Calculated properties

[r2SCAN+rVV10] tetragonal P4mm BaTiO3(001) ferroelectric capacitor with Cr(001) electrodes under short-circuit boundary conditions, 17 cation planes thick, ending in BaO, bcc Cr strained to fit the film, abrupt single-domain model, polarity named as it started, planes counted from the interface that the polarization points away from (remark: not checked against measurements; the film lost most of its polarization as it relaxed): layer-projected DOS at the Fermi energy, cation layer 1 = 0.050 per eV per cation, layer-projected DOS at the Fermi energy, cation layer 2 = 0.42 per eV per cation, layer-projected DOS at the Fermi energy, cation layer 3 = 0.0065 per eV per cation, layer-projected DOS at the Fermi energy, cation layer 4 = 0.63 per eV per cation, layer-projected DOS at the Fermi energy, cation layer 5 = 0.0083 per eV per cation, layer-projected DOS at the Fermi energy, cation layer 6 = 0.66 per eV per cation
[r2SCAN+rVV10] tetragonal-phase (P4mm) PbTiO3(001) with RuO2-terminated SrRuO3(001) top and bottom contacts shorted together, 17 cation planes thick, ending in PbO, cubic perovskite SrRuO3 strained to fit the film, abrupt single-domain model, with Sr in place of all the outermost cations at its top interface, polarized toward the top interface, planes counted from the interface that the polarization points away from (remark: not checked against measurements): layer-projected DOS at the Fermi energy, cation layer 1 = 0.034 per eV per cation, layer-projected DOS at the Fermi energy, cation layer 2 = 0.012 per eV per cation, layer-projected DOS at the Fermi energy, cation layer 3 = 0.0015 per eV per cation, layer-projected DOS at the Fermi energy, cation layer 4 = 0.00046 per eV per cation, layer-projected DOS at the Fermi energy, cation layer 5 = 3.6e-05 per eV per cation, layer-projected DOS at the Fermi energy, cation layer 6 = 1.9e-05 per eV per cation